Simulation summary

Calculations on the etch step (*Ge)2(*GeH)GeF + HF(g) + NH3(g) → (*Ge)2GeF2 + *GeH2 + NH3(g) (HF breaking the Ge-Ge dimer bond, with NH3 as the proton's relay) on Ge(100)-(2×1), with one H on each dimer atom (1.28 nm² cell) with r2SCAN+rVV10 yield a d(Ge–F) of the new bond in the product of 1.75 Å and a d(Ge–H) of the new bond in the product of 1.53 Å.